Formula, Symmetry, Method, Remark, Result
Fe7 Rh1 Si4 V4, "P-43m, #215", MACE-MPA-0 (machine-learned potential), -, energy of formation -0.50 eV per atom
Hf4CuAl, P4/mmm, PET-OMat-S (machine-learned potential), -, volume 19.5 Å³ per atom
Al1 In1 S5 Te1, "P1, #1", HSE, doubtful: it includes the strain energy of another functional's geometry, energy of formation -0.47 eV per atom
LaBiO3, C2/m, MACE-MPA-0 (machine-learned potential), -, volume 18.8 Å³ per atom